glassy Ga$_{40}$O$_{60}$, B dopant on a Ga site, mean over sites; DFT-r2SCAN (remark: the same calculation in HSE06 failed its lab check; a learned potential made the glass); transition level above valence band (+1/0) 0.15 eV
glassy La$_{40}$O$_{60}$, Ga dopant on a La site, mean over sites; DFT-HSE06 (remark: this method failed its lab check; a learned potential made the glass); transition level above valence band (0/-1) 4.14 eV; transition level below conduction band (0/-1) 0.64 eV; transition level above valence band (-1/-2) 3.01 eV; transition level below conduction band (-1/-2) 1.77 eV; transition level above valence band (0/-2) 3.57 eV; transition level below conduction band (0/-2) 1.20 eV
glassy Al$_{42.86}$N$_{14.29}$O$_{42.86}$, Al vacancy, mean over sites; DFT-r2SCAN (remark: the same calculation in HSE06 failed its lab check in oxides; a learned potential made the glass); transition level above valence band (-1/-2) 1.27 eV; transition level above valence band (-2/-3) 1.81 eV; transition level above valence band (-1/-3) 1.54 eV
glassy Ge$_{33.33}$O$_{66.67}$, N dopant on an O site, mean over sites; DFT-r2SCAN (remark: the same calculation in HSE06 failed its lab check; a learned potential made the glass); transition level above valence band (+1/0) 0.57 eV; transition level above valence band (0/-1) 2.27 eV
glassy Zr$_{33.33}$O$_{66.67}$, Br dopant on an O site, mean over sites; DFT-r2SCAN (remark: the same calculation in HSE06 failed its lab check; a learned potential made the glass); transition level above valence band (+1/0) 3.65 eV; transition level above valence band (0/-1) 3.66 eV; transition level above valence band (+1/-1) 3.65 eV
glassy Nb$_{28.57}$O$_{71.43}$, Ga dopant on a Nb site, mean over sites; DFT-r2SCAN (remark: the same calculation in HSE06 failed its lab check; a learned potential made the glass); transition level above valence band (0/-1) 1.42 eV; transition level above valence band (-1/-2) 0.44 eV; transition level above valence band (-2/-3) 3.23 eV; transition level above valence band (-3/-4) 3.42 eV; transition level above valence band (0/-2) 0.93 eV
glassy Sn$_{33.33}$O$_{66.67}$, C dopant on an O site, mean over sites; DFT-HSE06 (remark: this method failed its lab check; a learned potential made the glass; only 2 of 6 sites gave a value); transition level above valence band (+2/+1) 3.27 eV; transition level below conduction band (+2/+1) -0.89 eV; transition level above valence band (+1/0) 2.33 eV; transition level below conduction band (+1/0) 0.05 eV; transition level above valence band (-1/-2) 3.34 eV; transition level below conduction band (-1/-2) -1.03 eV
glassy Si$_{42.86}$N$_{57.14}$ (at.%), Li dopant on a Si site, mean over sites; DFT-r2SCAN (remark: the same calculation in HSE06 failed its lab check in oxides; a learned potential made the glass); transition level above valence band (-1/-2) 1.47 eV; transition level above valence band (-2/-3) 1.82 eV; transition level above valence band (-1/-3) 1.65 eV
glassy Hf$_{18.18}$Si$_{18.18}$N$_{18.18}$O$_{45.45}$, Os dopant on a Hf site, mean over sites; DFT-HSE06 (remark: this method failed its lab check in oxides; a learned potential made the glass); transition level above valence band (-1/-2) 3.06 eV; transition level below conduction band (-1/-2) 1.32 eV; transition level above valence band (+2/0) 1.50 eV; transition level below conduction band (+2/0) 2.88 eV; transition level above valence band (0/-2) 2.78 eV; transition level below conduction band (0/-2) 1.60 eV
amorphous AlN, Ti on Al's site, mean over sites; DFT-HSE06 (remark: this method failed its lab check in oxides; a learned potential made the glass; the carrier often lies away from the defect); transition level above valence band (0/-1) 3.25 eV; transition level below conduction band (0/-1) 0.26 eV
glassy Si$_{33.33}$O$_{66.67}$, electrons trapped by the film itself, mean over sites; DFT-HSE06 (remark: this method failed its lab check; a learned potential made the glass; HSE06 spreads holes too much in silica; often metastable); transition level above valence band (0/-1) 7.68 eV; transition level below conduction band (0/-1) -0.19 eV
amorphous O-In-Ga-Zn (14.3 at.% In, 14.3 at.% Ga and 14.3 at.% Zn, balance O), nickel interstitial defect, mean across sites; DFT-HSE06 (remark: this method failed its lab check; a learned potential made the glass; often metastable); transition level above valence band (+2/+1) 2.70 eV; transition level below conduction band (+2/+1) 0.00 eV